Computed values

r2SCAN gives Sr2PtH6 (Cmce, No. 64) a formation energy of -0.7 eV/atom.
r2SCAN predicts that Y2TiPd3Ga4 (P-4m2, No. 115) has a plasma frequency of 3.98 eV, a rms Fermi velocity of 4.26 ×10⁵ m/s, a resistivity times mean free path of 14.3 ×10⁻¹⁶ Ω m², a lowest plasma frequency of 2.87 eV, a highest plasma frequency of 4.43 eV and a resistivity times mean free path along best axis of 12.1 ×10⁻¹⁶ Ω m².